Relaxed structures from a DFT study of the reaction N-H* + AlBr3 → N-AlBr2* + HBr (first ligand exchange) on β-Si3N4(0001) with 6.0 NH2 and 6.0 NH per nm²

They can include metastable forms, forms that only their symmetry keeps from distorting, and reference structures, such as a clean host or a free molecule. Many lattices were held, and may come from another functional. Learned potentials proposed many of the starting structures, and made any amorphous part.

A slab (1 Al, 3 Br, 45 H, 69 N and 45 Si atoms), relaxed in r2SCAN+rVV10 with the first 60 atoms held:
163
Lattice="13.1581 0 0 -6.5791 11.3953 0 0 0 25" pbc="T T F"
H 10.907 0.976 6
H 6.859 1.361 6
H 1.971 1.461 6
H 4.328 4.775 6
H 0.28 5.159 6
H 8.55 5.26 6
H -2.251 8.573 6
H 6.859 8.958 6
H 1.971 9.058 6
H 4.546 1.866 6.36
H -0.657 2.727 6.36
H 9.268 3.005 6.359
H -2.033 5.664 6.36
H 5.922 6.525 6.36
H 2.69 6.803 6.359
H 4.546 9.463 6.36
H -0.657 10.323 6.36
H -3.89 10.602 6.359
N 8.772 0 7.197
Si 10.487 0.212 7.197
Si 7.731 1.378 7.197
Si 1.52 2.207 7.197
N -0.203 2.392 7.197
N 4.609 2.426 7.197
N 8.752 2.779 7.197
N 2.193 3.798 7.197
Si 3.908 4.011 7.197
Si 1.152 5.177 7.197
Si 8.099 6.006 7.197
N -1.97 6.225 7.197
N 6.376 6.19 7.197
N 2.173 6.577 7.197
N -4.386 7.597 7.197
Si -2.672 7.809 7.197
Si 7.731 8.975 7.197
Si 1.52 9.804 7.197
N -0.203 9.989 7.197
N 4.609 10.023 7.197
N -4.406 10.375 7.197
N 4.386 0 8.649
N 10.985 1.02 8.649
N 1.97 1.372 8.649
N 6.782 1.406 8.649
Si 5.059 1.591 8.649
Si -1.152 2.42 8.649
Si 9.251 3.586 8.649
N -2.193 3.798 8.649
N 4.406 4.818 8.649
N 0.203 5.205 8.649
N 8.549 5.171 8.649
Si -1.52 5.39 8.649
Si 5.427 6.218 8.649
Si 2.672 7.384 8.649
N 4.386 7.597 8.649
N -2.173 8.617 8.649
N 1.97 8.969 8.649
N 6.782 9.003 8.649
Si 5.059 9.188 8.649
Si -1.152 10.017 8.649
Si -3.908 11.183 8.649
Si 10.486 0.203 10.104
Si 7.732 1.388 10.106
Si 1.502 2.209 10.11
N -0.227 2.391 10.106
N 4.614 2.41 10.093
N 8.758 2.786 10.093
N 2.186 3.802 10.141
Si 3.914 3.997 10.105
Si 1.157 5.194 10.107
Si 8.091 6.003 10.102
N -1.961 6.207 10.097
N 6.369 6.177 10.087
N 2.191 6.584 10.076
N -4.382 7.595 10.122
Si -2.664 7.794 10.101
Si 7.748 8.989 10.1
Si 1.499 9.804 10.098
N -0.224 9.986 10.096
N 4.621 10.018 10.095
N -4.403 10.401 10.1
N 2.188 11.39 10.133
Si 5.432 6.188 11.546
Si 2.733 7.408 11.496
N 1.947 8.947 11.545
Si 5.108 9.189 11.541
N 4.373 0.003 11.646
N 10.963 0.995 11.571
N 1.94 1.4 11.578
N 6.791 1.403 11.559
Si 5.07 1.587 11.559
Si -1.181 2.397 11.564
Si 9.235 3.589 11.56
N 4.417 4.789 11.556
N 8.531 5.166 11.555
N 0.224 5.278 11.588
Si -1.513 5.385 11.562
N 4.435 7.605 11.594
N -2.169 8.593 11.553
N 6.816 9.018 11.555
Si -1.183 10.008 11.55
Si -3.929 11.215 11.571
N 10.959 3.796 11.652
N -0.173 2.427 12.945
N 4.535 2.454 12.928
N 8.744 2.682 12.926
N 6.425 6.204 12.932
N 2.362 6.506 12.865
N -0.182 10.009 12.934
N 4.579 10.042 12.923
Si 10.456 0.197 13.036
Si 7.708 1.324 13.038
Si 3.896 4.028 13.038
Si 1.223 5.272 13.011
Si 8.115 5.998 13.022
N -2.04 6.237 12.957
Si -2.693 7.838 13.025
Si 7.732 8.959 13.025
Si 1.492 9.751 13.002
N -4.419 10.336 12.95
Si 1.525 2.24 13.051
N 2.162 3.846 13.227
N 8.766 7.585 13.159
N 2.172 11.328 13.203
H 3.16 6.355 13.488
H 4.167 1.822 13.639
H -2.556 5.613 13.589
H 6.054 6.836 13.64
H -3.662 10.273 13.636
H -0.494 10.712 13.61
H 9.46 2.707 13.65
H -0.642 2.855 13.735
H 4.57 9.454 13.748
H -0.65 6.054 14.085
H 2.62 8.08 14.228
N 6.72 1.265 14.428
N 4.36 4.914 14.421
N 8.694 5.168 14.412
N 0.306 5.835 14.443
N 1.842 8.702 14.432
N -2.299 8.767 14.404
N 6.74 8.898 14.446
N 10.896 1.056 14.463
N 2.073 1.422 14.453
H -1.385 9.174 14.539
H 1.839 0.454 14.611
H 6.058 1.993 14.643
H 8.36 4.238 14.619
H 5.329 5.099 14.625
H 11.871 1.137 14.716
H 6.298 9.759 14.739
H 7.014 0.739 15.241
H 0.15 5.134 15.169
H 7.208 8.48 15.242
H 2.135 9.324 15.189
H 10.325 0.861 15.276
H 2.152 1.952 15.309
H 3.78 4.908 15.25
H 8.858 5.705 15.253
H -2.626 8.396 15.29
Al 0.65 7.471 15.729
Br 0.13 9.672 16.684
Br -1.256 6.515 16.906
Br 2.527 6.668 16.856

A slab (1 Al, 3 Br, 45 H, 69 N and 45 Si atoms), relaxed in r2SCAN+rVV10 with the first 60 atoms held:
163
Lattice="13.1581 0 0 -6.5791 11.3953 0 0 0 25" pbc="T T F"
H 10.907 0.976 6
H 6.859 1.361 6
H 1.971 1.461 6
H 4.328 4.775 6
H 0.28 5.159 6
H 8.55 5.26 6
H -2.251 8.573 6
H 6.859 8.958 6
H 1.971 9.058 6
H 4.546 1.866 6.36
H -0.657 2.727 6.36
H 9.268 3.005 6.359
H -2.033 5.664 6.36
H 5.922 6.525 6.36
H 2.69 6.803 6.359
H 4.546 9.463 6.36
H -0.657 10.323 6.36
H -3.89 10.602 6.359
N 8.772 0 7.197
Si 10.487 0.212 7.197
Si 7.731 1.378 7.197
Si 1.52 2.207 7.197
N -0.203 2.392 7.197
N 4.609 2.426 7.197
N 8.752 2.779 7.197
N 2.193 3.798 7.197
Si 3.908 4.011 7.197
Si 1.152 5.177 7.197
Si 8.099 6.006 7.197
N -1.97 6.225 7.197
N 6.376 6.19 7.197
N 2.173 6.577 7.197
N -4.386 7.597 7.197
Si -2.672 7.809 7.197
Si 7.731 8.975 7.197
Si 1.52 9.804 7.197
N -0.203 9.989 7.197
N 4.609 10.023 7.197
N -4.406 10.375 7.197
N 4.386 0 8.649
N 10.985 1.02 8.649
N 1.97 1.372 8.649
N 6.782 1.406 8.649
Si 5.059 1.591 8.649
Si -1.152 2.42 8.649
Si 9.251 3.586 8.649
N -2.193 3.798 8.649
N 4.406 4.818 8.649
N 0.203 5.205 8.649
N 8.549 5.171 8.649
Si -1.52 5.39 8.649
Si 5.427 6.218 8.649
Si 2.672 7.384 8.649
N 4.386 7.597 8.649
N -2.173 8.617 8.649
N 1.97 8.969 8.649
N 6.782 9.003 8.649
Si 5.059 9.188 8.649
Si -1.152 10.017 8.649
Si -3.908 11.183 8.649
Si 10.488 0.205 10.104
Si 7.736 1.387 10.103
Si 1.504 2.21 10.106
N -0.223 2.403 10.104
N 4.61 2.408 10.091
N 8.76 2.789 10.094
N 2.186 3.804 10.136
Si 3.913 3.994 10.1
Si 1.159 5.195 10.101
Si 8.09 6.004 10.1
N -1.958 6.21 10.1
N 6.367 6.179 10.088
N 2.188 6.588 10.091
N -4.383 7.596 10.121
Si -2.666 7.796 10.096
Si 7.742 8.988 10.101
Si 1.503 9.806 10.099
N -0.221 9.982 10.098
N 4.613 10.012 10.097
N -4.406 10.399 10.098
N 2.19 11.39 10.117
N 6.791 1.406 11.549
Si 5.075 1.574 11.548
N 4.409 4.791 11.55
Si 5.424 6.19 11.545
Si 2.71 7.411 11.527
N -2.169 8.593 11.546
Si 5.093 9.186 11.547
N 10.967 1.008 11.559
N 1.952 1.401 11.569
Si -1.176 2.404 11.562
Si 9.238 3.59 11.562
N 8.538 5.172 11.553
N 0.225 5.271 11.583
Si -1.514 5.391 11.566
N 4.416 7.596 11.613
N 1.946 8.953 11.555
N 6.804 9.008 11.552
Si -1.173 10.003 11.558
Si -3.927 11.213 11.564
N -2.203 11.387 11.641
N -2.197 3.806 11.655
N -0.158 2.44 12.935
N 4.548 2.432 12.917
N 8.742 2.706 12.938
N 6.424 6.205 12.925
N 2.297 6.542 12.938
N 4.575 10.049 12.924
N -4.438 10.347 12.943
Si 10.467 0.216 13.035
Si 7.706 1.342 13.033
Si 1.533 2.225 13.047
Si 3.924 4.005 13.025
Si 1.226 5.216 12.99
Si 8.111 6.001 13.014
N -2.018 6.256 12.976
Si -2.707 7.852 13.012
Si 7.723 8.966 13.019
Si 1.507 9.795 12.999
N -0.179 9.992 12.954
N 8.758 7.59 13.147
N 2.182 11.362 13.122
N 2.191 3.829 13.212
H 3.127 6.375 13.519
H 4.213 1.806 13.646
H -2.566 5.634 13.584
H 6.032 6.805 13.647
H -3.677 10.282 13.626
H -0.483 10.715 13.618
H 9.472 2.688 13.651
H -0.678 2.668 13.775
H 4.74 9.538 13.783
H -0.641 6.046 14.084
N 6.723 1.217 14.424
N 4.419 4.878 14.393
N 8.706 5.192 14.414
N -2.36 8.83 14.371
N 10.901 1.073 14.458
N 2.07 1.427 14.46
N 0.297 5.737 14.451
H 2.868 8.605 14.478
N 1.877 8.863 14.513
N 6.746 8.916 14.452
H 1.833 0.464 14.641
H 8.406 4.246 14.608
H 5.399 5.029 14.574
H -1.411 9.111 14.562
H 6.1 1.973 14.665
H 11.869 1.027 14.751
H 6.39 9.796 14.806
H 7.216 0.855 15.249
H 3.874 4.835 15.243
H 0.107 5.025 15.156
H 7.179 8.418 15.221
H -2.772 8.499 15.235
H 10.301 0.802 15.252
H 2.178 1.973 15.303
H 8.758 5.742 15.262
H 1.887 9.62 15.292
Al 1.115 7.287 15.371
Br 2.795 6.477 16.704
Br 2.204 11.092 16.749
Br -0.529 7.879 16.848

A slab (1 Al, 3 Br, 45 H, 69 N and 45 Si atoms), relaxed in r2SCAN+rVV10 with the first 60 atoms held:
163
Lattice="13.1581 0 0 -6.5791 11.3953 0 0 0 25" pbc="T T F"
H 10.907 0.976 6
H 6.859 1.361 6
H 1.971 1.461 6
H 4.328 4.775 6
H 0.28 5.159 6
H 8.55 5.26 6
H -2.251 8.573 6
H 6.859 8.958 6
H 1.971 9.058 6
H 4.546 1.866 6.36
H -0.657 2.727 6.36
H 9.268 3.005 6.359
H -2.033 5.664 6.36
H 5.922 6.525 6.36
H 2.69 6.803 6.359
H 4.546 9.463 6.36
H -0.657 10.323 6.36
H -3.89 10.602 6.359
N 8.772 0 7.197
Si 10.487 0.212 7.197
Si 7.731 1.378 7.197
Si 1.52 2.207 7.197
N -0.203 2.392 7.197
N 4.609 2.426 7.197
N 8.752 2.779 7.197
N 2.193 3.798 7.197
Si 3.908 4.011 7.197
Si 1.152 5.177 7.197
Si 8.099 6.006 7.197
N -1.97 6.225 7.197
N 6.376 6.19 7.197
N 2.173 6.577 7.197
N -4.386 7.597 7.197
Si -2.672 7.809 7.197
Si 7.731 8.975 7.197
Si 1.52 9.804 7.197
N -0.203 9.989 7.197
N 4.609 10.023 7.197
N -4.406 10.375 7.197
N 4.386 0 8.649
N 10.985 1.02 8.649
N 1.97 1.372 8.649
N 6.782 1.406 8.649
Si 5.059 1.591 8.649
Si -1.152 2.42 8.649
Si 9.251 3.586 8.649
N -2.193 3.798 8.649
N 4.406 4.818 8.649
N 0.203 5.205 8.649
N 8.549 5.171 8.649
Si -1.52 5.39 8.649
Si 5.427 6.218 8.649
Si 2.672 7.384 8.649
N 4.386 7.597 8.649
N -2.173 8.617 8.649
N 1.97 8.969 8.649
N 6.782 9.003 8.649
Si 5.059 9.188 8.649
Si -1.152 10.017 8.649
Si -3.908 11.183 8.649
Si 10.493 0.201 10.104
Si 7.737 1.387 10.103
Si 1.506 2.212 10.103
N -0.22 2.404 10.099
N 4.613 2.411 10.091
N 8.76 2.787 10.092
N 2.188 3.807 10.135
Si 3.914 3.996 10.1
Si 1.16 5.198 10.099
Si 8.087 6.006 10.098
N -1.958 6.212 10.097
N 6.364 6.181 10.088
N 2.187 6.595 10.105
N -4.386 7.597 10.116
Si -2.669 7.797 10.094
Si 7.737 8.989 10.105
Si 1.504 9.805 10.102
N -0.218 9.986 10.095
N 4.611 10.008 10.099
N -4.408 10.398 10.095
N 2.192 11.39 10.131
Si 5.07 1.573 11.546
N 8.538 5.17 11.546
Si 5.426 6.195 11.548
N -2.163 8.593 11.54
Si -1.179 10.006 11.547
N 10.973 1.013 11.552
N 1.952 1.401 11.564
N 6.791 1.409 11.555
Si -1.173 2.411 11.554
Si 9.242 3.595 11.555
N -2.195 3.809 11.647
N 4.41 4.793 11.551
N 0.227 5.272 11.578
Si -1.513 5.395 11.561
Si 2.703 7.414 11.553
N 4.408 7.595 11.625
N 1.941 8.958 11.572
N 6.799 9.011 11.554
Si 5.089 9.187 11.562
Si -3.933 11.208 11.563
N -2.208 11.389 11.634
N 4.547 2.424 12.921
N -0.148 2.469 12.92
N 8.756 2.709 12.932
N 6.428 6.211 12.923
N -0.18 10.019 12.936
N 4.562 10.054 12.927
N -4.444 10.347 12.938
Si 10.48 0.227 13.03
Si 7.717 1.355 13.026
Si 1.538 2.226 13.038
Si 3.936 4.006 13.027
Si 1.221 5.196 12.986
Si 8.115 6.008 13.003
N -2.019 6.256 12.97
N 2.268 6.565 12.994
Si -2.707 7.854 13.005
Si 7.712 8.966 13.034
Si 1.506 9.81 13.007
N 8.765 7.592 13.124
N 2.205 3.826 13.204
N 2.188 11.375 13.175
H 3.125 6.366 13.53
H 4.162 1.798 13.628
H 9.506 2.67 13.626
H -2.58 5.638 13.572
H 6.088 6.89 13.607
H -3.697 10.305 13.635
H -0.513 10.715 13.608
H -0.654 2.763 13.748
H 4.554 9.546 13.812
H -0.674 5.987 14.071
N 10.935 1.152 14.415
N 6.725 1.271 14.431
N 4.434 4.882 14.383
N 8.717 5.189 14.397
N 0.263 5.669 14.432
N -2.353 8.828 14.365
N 2.064 1.415 14.451
H 5.399 5.139 14.514
N 6.777 8.82 14.453
H 1.76 0.469 14.631
H 11.934 1.105 14.593
H 6.062 2.017 14.594
H 8.414 4.239 14.566
N 1.744 8.922 14.576
H -1.396 9.059 14.577
H 6.13 9.49 14.858
H 2.729 9.051 14.961
H 0.095 4.963 15.146
H 10.515 0.708 15.237
H 3.901 4.87 15.242
H 7.206 8.3 15.206
H -2.796 8.513 15.221
H 1.258 9.552 15.231
H 7.226 1.045 15.283
H 2.13 1.963 15.297
H 8.727 5.727 15.254
Al 1.173 7.193 15.278
Br 4.191 9.834 16.359
Br 2.682 6.243 16.709
Br -0.445 7.905 16.802

A slab (1 Al, 3 Br, 45 H, 69 N and 45 Si atoms), relaxed in r2SCAN+rVV10 with the first 60 atoms held:
163
Lattice="13.1581 0 0 -6.5791 11.3953 0 0 0 25" pbc="T T F"
H 10.907 0.976 6
H 6.859 1.361 6
H 1.971 1.461 6
H 4.328 4.775 6
H 0.28 5.159 6
H 8.55 5.26 6
H -2.251 8.573 6
H 6.859 8.958 6
H 1.971 9.058 6
H 4.546 1.866 6.36
H -0.657 2.727 6.36
H 9.268 3.005 6.359
H -2.033 5.664 6.36
H 5.922 6.525 6.36
H 2.69 6.803 6.359
H 4.546 9.463 6.36
H -0.657 10.323 6.36
H -3.89 10.602 6.359
N 8.772 0 7.197
Si 10.487 0.212 7.197
Si 7.731 1.378 7.197
Si 1.52 2.207 7.197
N -0.203 2.392 7.197
N 4.609 2.426 7.197
N 8.752 2.779 7.197
N 2.193 3.798 7.197
Si 3.908 4.011 7.197
Si 1.152 5.177 7.197
Si 8.099 6.006 7.197
N -1.97 6.225 7.197
N 6.376 6.19 7.197
N 2.173 6.577 7.197
N -4.386 7.597 7.197
Si -2.672 7.809 7.197
Si 7.731 8.975 7.197
Si 1.52 9.804 7.197
N -0.203 9.989 7.197
N 4.609 10.023 7.197
N -4.406 10.375 7.197
N 4.386 0 8.649
N 10.985 1.02 8.649
N 1.97 1.372 8.649
N 6.782 1.406 8.649
Si 5.059 1.591 8.649
Si -1.152 2.42 8.649
Si 9.251 3.586 8.649
N -2.193 3.798 8.649
N 4.406 4.818 8.649
N 0.203 5.205 8.649
N 8.549 5.171 8.649
Si -1.52 5.39 8.649
Si 5.427 6.218 8.649
Si 2.672 7.384 8.649
N 4.386 7.597 8.649
N -2.173 8.617 8.649
N 1.97 8.969 8.649
N 6.782 9.003 8.649
Si 5.059 9.188 8.649
Si -1.152 10.017 8.649
Si -3.908 11.183 8.649
Si 10.491 0.2 10.104
Si 7.737 1.385 10.103
Si 1.505 2.21 10.106
N -0.222 2.4 10.103
N 4.613 2.411 10.09
N 8.761 2.787 10.092
N 2.188 3.804 10.141
Si 3.915 3.996 10.101
Si 1.161 5.198 10.102
Si 8.087 6.005 10.099
N -1.958 6.208 10.101
N 6.364 6.18 10.088
N 2.187 6.592 10.094
N -4.386 7.596 10.123
Si -2.667 7.796 10.097
Si 7.74 8.99 10.101
Si 1.503 9.803 10.109
N -0.22 9.988 10.09
N 4.62 10.013 10.094
N -4.407 10.398 10.096
N 2.193 11.392 10.131
Si 5.072 1.572 11.544
Si 5.423 6.197 11.548
Si 2.702 7.426 11.533
N -2.166 8.592 11.545
Si -1.173 10.007 11.544
N 10.984 0.995 11.566
N 1.945 1.396 11.57
N 6.792 1.41 11.552
Si -1.173 2.403 11.56
Si 9.239 3.591 11.556
N 4.415 4.79 11.554
N 8.539 5.171 11.55
N 0.226 5.261 11.585
Si -1.511 5.388 11.567
N 4.412 7.601 11.614
N 1.939 8.963 11.564
N 6.803 9.022 11.553
Si 5.091 9.188 11.551
Si -3.928 11.207 11.563
N -2.208 11.39 11.629
N 10.962 3.801 11.655
N -0.156 2.444 12.935
N 4.539 2.427 12.915
N 8.752 2.696 12.928
N 6.427 6.223 12.923
N 2.292 6.533 12.929
N -0.175 10.022 12.916
N 4.56 10.033 12.937
N -4.424 10.336 12.944
Si 10.46 0.203 13.026
Si 7.715 1.332 13.025
Si 1.534 2.22 13.045
Si 3.925 4.006 13.027
Si 1.23 5.208 12.99
Si 8.114 6.008 13.007
N -2.01 6.249 12.977
Si -2.693 7.847 13.014
Si 7.721 8.962 13.025
Si 1.508 9.757 13.061
N 2.193 3.82 13.227
N 8.771 7.593 13.153
N 2.181 11.359 13.189
H 3.117 6.417 13.527
H 4.178 1.797 13.629
H 9.492 2.681 13.63
H -2.553 5.632 13.593
H 6.093 6.908 13.604
H 4.204 9.396 13.648
H -3.661 10.276 13.624
H -0.524 10.676 13.618
H -0.659 2.749 13.76
H -0.606 6.077 14.114
N 10.933 1.09 14.442
N 6.716 1.279 14.424
N 4.436 4.868 14.392
N 8.695 5.17 14.401
N -2.307 8.799 14.385
N 6.728 8.851 14.424
N 2.062 1.407 14.458
H 8.372 4.221 14.541
H 5.401 5.136 14.507
N 0.332 5.758 14.465
N 1.887 8.868 14.477
H 1.803 0.447 14.627
H 6.08 2.042 14.608
H -1.341 9.038 14.557
H 6.051 9.571 14.63
H 11.917 1.031 14.677
H 0.145 5.073 15.196
H 2.069 9.545 15.22
H 10.398 0.795 15.252
H 7.153 0.943 15.272
H 2.151 1.95 15.305
H 3.927 4.824 15.261
H 8.653 5.698 15.263
Al 1.241 7.349 15.255
H -2.706 8.458 15.251
H 7.193 8.553 15.272
Br 2.847 6.445 16.736
Br -0.345 7.933 16.884
H 3.772 8.469 16.916
Br 4.337 9.81 17.075

A slab (1 Al, 3 Br, 45 H, 69 N and 45 Si atoms), relaxed in r2SCAN+rVV10 with the first 60 atoms held:
163
Lattice="13.1581 0 0 -6.5791 11.3953 0 0 0 25" pbc="T T F"
H 10.907 0.976 6
H 6.859 1.361 6
H 1.971 1.461 6
H 4.328 4.775 6
H 0.28 5.159 6
H 8.55 5.26 6
H -2.251 8.573 6
H 6.859 8.958 6
H 1.971 9.058 6
H 4.546 1.866 6.36
H -0.657 2.727 6.36
H 9.269 3.005 6.359
H -2.033 5.664 6.36
H 5.922 6.525 6.36
H 2.689 6.803 6.359
H 4.546 9.463 6.36
H -0.657 10.323 6.36
H -3.89 10.602 6.359
N 8.772 0 7.197
Si 10.487 0.212 7.197
Si 7.731 1.379 7.197
Si 1.52 2.207 7.197
N -0.203 2.392 7.197
N 4.609 2.426 7.197
N 8.752 2.779 7.197
N 2.193 3.798 7.197
Si 3.908 4.011 7.197
Si 1.152 5.177 7.197
Si 8.099 6.006 7.197
N -1.97 6.225 7.197
N 6.376 6.191 7.197
N 2.173 6.577 7.197
N -4.386 7.597 7.197
Si -2.672 7.809 7.197
Si 7.731 8.975 7.197
Si 1.52 9.804 7.197
N -0.203 9.989 7.197
N 4.609 10.023 7.197
N -4.406 10.375 7.197
N 4.386 0 8.649
N 10.985 1.02 8.649
N 1.97 1.372 8.649
N 6.783 1.406 8.649
Si 5.059 1.591 8.649
Si -1.152 2.42 8.649
Si 9.251 3.586 8.649
N -2.193 3.799 8.649
N 4.406 4.818 8.649
N 0.203 5.205 8.649
N 8.549 5.171 8.649
Si -1.52 5.389 8.649
Si 5.427 6.218 8.649
Si 2.672 7.384 8.649
N 4.386 7.597 8.649
N -2.173 8.617 8.649
N 1.97 8.969 8.649
N 6.782 9.003 8.649
Si 5.059 9.188 8.649
Si -1.152 10.017 8.649
Si -3.908 11.183 8.649
N 8.77 -0.001 10.127
Si 10.491 0.206 10.101
Si 7.738 1.393 10.103
Si 1.506 2.206 10.102
N -0.219 2.39 10.093
N 4.62 2.41 10.097
N 8.759 2.793 10.093
N 2.192 3.797 10.126
Si 3.914 3.995 10.1
Si 1.157 5.184 10.1
Si 8.089 6.008 10.101
N -1.963 6.214 10.091
N 6.363 6.191 10.092
N 2.18 6.588 10.089
N -4.385 7.599 10.129
Si -2.664 7.799 10.104
Si 7.739 8.987 10.105
Si 1.506 9.807 10.092
N -0.219 9.984 10.101
N 4.611 10.009 10.101
N -4.397 10.39 10.097
N 10.972 1.019 11.548
N 0.213 5.227 11.549
Si 5.419 6.198 11.55
Si 2.677 7.39 11.539
N 1.964 8.972 11.547
N 1.959 1.379 11.554
N 6.802 1.416 11.557
Si 5.084 1.587 11.562
Si -1.164 2.413 11.554
Si 9.247 3.604 11.555
N -2.192 3.804 11.642
N 4.405 4.802 11.55
N 8.53 5.176 11.553
Si -1.508 5.39 11.554
N 4.39 7.591 11.643
N -2.168 8.598 11.561
N 6.798 9.009 11.563
Si 5.079 9.183 11.557
Si -1.161 9.997 11.568
Si -3.907 11.202 11.559
N -2.184 11.392 11.659
N -0.151 2.426 12.929
N 4.574 2.46 12.937
N 8.752 2.736 12.937
N 6.424 6.208 12.93
N -2.021 6.255 12.934
N 2.187 6.519 12.94
N 4.569 10.061 12.937
N -4.411 10.334 12.942
Si 10.494 0.248 13.028
Si 7.722 1.381 13.032
Si 1.543 2.213 13.019
Si 3.901 4.023 13.018
Si 1.131 5.153 13.016
Si 8.119 6.001 13.022
Si -2.686 7.824 13.029
Si 7.737 8.963 13.023
Si 1.543 9.851 12.971
N -0.148 9.988 12.963
N 8.783 0.01 13.173
N 2.195 3.806 13.163
N 8.765 7.591 13.169
H 4.174 1.83 13.634
H 9.498 2.702 13.634
H -0.487 3.104 13.617
H -2.424 5.618 13.623
H 2.996 6.36 13.554
H -3.652 10.282 13.625
H -0.488 10.666 13.65
H 6.019 6.79 13.657
H 4.969 9.658 13.781
H 1.853 7.88 14.087
H 3.126 8.867 14.231
N 10.934 1.141 14.421
N 6.732 1.294 14.421
N 2.116 1.4 14.425
N 4.32 4.949 14.411
N 0.125 5.086 14.408
N 8.674 5.184 14.43
N -2.288 8.733 14.431
N 2.105 8.857 14.37
H 11.905 1.394 14.533
H -0.545 5.836 14.517
N 6.759 8.971 14.463
H 1.839 0.442 14.582
H 6.058 2.019 14.612
H 8.373 4.236 14.608
H 5.295 5.086 14.632
H -1.332 8.966 14.655
H 6.538 9.869 14.878
H 3.771 4.786 15.245
H 7.084 8.357 15.199
H 10.539 0.794 15.288
H 7.113 0.886 15.264
H 2.092 1.942 15.279
H 0.641 4.967 15.272
H 8.727 5.729 15.28
H -2.797 8.488 15.27
Al 1.937 9.002 16.276
Br 0.011 10.084 16.845
Br 1.98 6.829 17.024
Br 3.832 10.106 16.964

A slab (1 Al, 3 Br, 45 H, 69 N and 45 Si atoms), relaxed in r2SCAN+rVV10 with the first 60 atoms held:
163
Lattice="13.1581 0 0 -6.5791 11.3953 0 0 0 25" pbc="T T F"
H 10.907 0.976 6
H 6.859 1.361 6
H 1.971 1.461 6
H 4.328 4.775 6
H 0.28 5.159 6
H 8.55 5.26 6
H -2.251 8.573 6
H 6.859 8.958 6
H 1.971 9.058 6
H 4.546 1.866 6.36
H -0.657 2.727 6.36
H 9.269 3.005 6.359
H -2.033 5.664 6.36
H 5.922 6.525 6.36
H 2.689 6.803 6.359
H 4.546 9.463 6.36
H -0.657 10.323 6.36
H -3.89 10.602 6.359
N 8.772 0 7.197
Si 10.487 0.212 7.197
Si 7.731 1.379 7.197
Si 1.52 2.207 7.197
N -0.203 2.392 7.197
N 4.609 2.426 7.197
N 8.752 2.779 7.197
N 2.193 3.798 7.197
Si 3.908 4.011 7.197
Si 1.152 5.177 7.197
Si 8.099 6.006 7.197
N -1.97 6.225 7.197
N 6.376 6.191 7.197
N 2.173 6.577 7.197
N -4.386 7.597 7.197
Si -2.672 7.809 7.197
Si 7.731 8.975 7.197
Si 1.52 9.804 7.197
N -0.203 9.989 7.197
N 4.609 10.023 7.197
N -4.406 10.375 7.197
N 4.386 0 8.649
N 10.985 1.02 8.649
N 1.97 1.372 8.649
N 6.783 1.406 8.649
Si 5.059 1.591 8.649
Si -1.152 2.42 8.649
Si 9.251 3.586 8.649
N -2.193 3.799 8.649
N 4.406 4.818 8.649
N 0.203 5.205 8.649
N 8.549 5.171 8.649
Si -1.52 5.389 8.649
Si 5.427 6.218 8.649
Si 2.672 7.384 8.649
N 4.386 7.597 8.649
N -2.173 8.617 8.649
N 1.97 8.969 8.649
N 6.782 9.003 8.649
Si 5.059 9.188 8.649
Si -1.152 10.017 8.649
Si -3.908 11.183 8.649
N 8.77 0 10.123
Si 10.491 0.207 10.101
Si 7.739 1.394 10.101
Si 1.505 2.207 10.102
N -0.219 2.393 10.094
N 4.618 2.41 10.095
N 8.76 2.795 10.095
N 2.192 3.797 10.127
Si 3.913 3.994 10.1
Si 1.156 5.184 10.101
Si 8.089 6.008 10.101
N -1.961 6.214 10.094
N 6.363 6.189 10.093
N 2.179 6.588 10.09
N -4.385 7.598 10.126
Si -2.665 7.798 10.102
Si 7.739 8.987 10.105
Si 1.506 9.808 10.09
N -0.218 9.984 10.101
N 4.61 10.01 10.1
N -4.398 10.391 10.097
N 10.972 1.022 11.548
Si 5.418 6.197 11.548
Si 2.678 7.392 11.54
N 1.964 8.973 11.545
N 1.958 1.379 11.554
N 6.8 1.417 11.554
Si 5.082 1.584 11.558
Si -1.165 2.414 11.556
Si 9.247 3.606 11.559
N -2.192 3.807 11.649
N 4.406 4.799 11.552
N 0.217 5.228 11.556
N 8.53 5.178 11.555
Si -1.504 5.394 11.56
N 4.39 7.589 11.637
N -2.171 8.6 11.557
N 6.797 9.008 11.563
Si 5.078 9.181 11.554
Si -1.162 9.996 11.567
Si -3.908 11.202 11.558
N -2.185 11.39 11.656
N -0.154 2.418 12.934
N 4.575 2.453 12.936
N 8.746 2.739 12.942
N 6.422 6.209 12.931
N -2.006 6.265 12.941
N 2.193 6.524 12.946
N 4.57 10.054 12.935
N -4.412 10.337 12.943
Si 10.496 0.24 13.024
Si 7.72 1.378 13.026
Si 1.541 2.212 13.02
Si 3.902 4.015 13.017
Si 1.138 5.157 13.021
Si 8.118 6.002 13.024
Si -2.687 7.829 13.026
Si 7.739 8.965 13.022
Si 1.54 9.855 12.966
N -0.149 9.985 12.963
N 8.785 0.014 13.148
N 2.196 3.804 13.164
N 8.764 7.591 13.16
H 4.169 1.822 13.629
H 9.49 2.709 13.64
H -0.498 3.085 13.627
H -2.385 5.631 13.645
H 3.006 6.364 13.553
H -3.647 10.276 13.62
H -0.489 10.668 13.645
H 5.996 6.757 13.672
H 5.057 9.691 13.756
H 1.903 7.906 14.101
H 3.152 8.931 14.206
N 10.931 1.097 14.439
N 6.729 1.26 14.419
N 2.121 1.401 14.424
N 4.325 4.932 14.413
N 0.15 5.095 14.428
N 8.669 5.191 14.436
N -2.304 8.758 14.422
N 2.133 8.893 14.369
N 6.765 9.016 14.462
H 1.861 0.439 14.582
H 11.896 1.349 14.596
H 6.057 1.991 14.603
H 8.364 4.247 14.621
H 5.298 5.078 14.635
H -0.473 5.873 14.597
H -1.334 8.901 14.664
H 6.66 9.915 14.915
H 3.783 4.764 15.25
H 6.949 8.32 15.171
H 10.452 0.824 15.29
H 7.195 0.95 15.265
H 2.116 1.941 15.28
H 0.656 4.876 15.277
H 8.729 5.743 15.281
H -2.817 8.485 15.251
Al 2.005 8.991 16.281
Br 3.875 7.801 16.901
Br 0.065 7.965 16.911
Br 2.124 11.155 17.034
